| crystal | space group | case | method | avg. NN distance rNN [Å] | z_max − z_min of the slab's atomic positions [Å] | shortest nearest-neighbor distance [Å] |
|---|---|---|---|---|---|---|
| ordered In0.5Ga0.5P0.75As0.25 | R3m | (11-20) slab, 10.2 Å film | PBE | 2.442 | 9.193 | 2.347 |